Crystal & Symmetry & Case & Theory & Remark & Surface energy per unit area [J m-2] \\
\hline
L12 AlFe$_{3}$(111) slab & - & film thickness 6.2 Å & r2SCAN+rVV10 & doubtful: it includes the strain energy of another functional's geometry & 2.5 \\
rutile-type tungsten dioxide(100) slab & - & film thickness 5.0 Å & PBEsol & - & 2.0 \\
CoPdGe2 & Pmn21 & (100) surface, 6.8 Å film & PBE & doubtful: it includes the strain energy of another functional's geometry & 1.4 \\
rock salt sodium fluoride(001) slab & - & film thickness 6.9 Å & PBEsol & - & 0.3 \\
RuNiGeSi(001) slab & P2$_{1}$/m & film thickness 6.5 Å & PBE & - & 1.5 \\
TaN & P-62m & (10-10) surface, 7.5 Å film & PBE & doubtful: it includes the strain energy of another functional's geometry & 2.9 \\
CaMgTe$_{2}$(11$\bar{2}$0) slab & P3m1 & film thickness 9.5 Å & PBEsol & - & 0.3 \\
Mg5ZnO6 & C2/m & (100) surface, 9.0 Å film & rigid-ion Morse (force field) & - & 2.0 \\
ordered Mg$_{0.5}$Zn$_{0.5}$O(11$\bar{2}$0) slab & R3m & film thickness 4.9 Å & LDA & doubtful: it includes the strain energy of another functional's geometry & 1.4 \\
ordered W$_{0.5}$Mo$_{0.5}$Si$_{2}$(100) slab & C2/m & film thickness 4.1 Å & RPBE & doubtful: it includes the strain energy of another functional's geometry & 2.2 \\
Ga2AlSb3 & Imm2 & (100) surface, 4.3 Å film & PBEsol & - & 0.5 \\
AlBN$_{2}$(11$\bar{2}$0) slab & P3m1 & film thickness 8.6 Å & PBE & doubtful: it includes the strain energy of another functional's geometry & 0.9 \\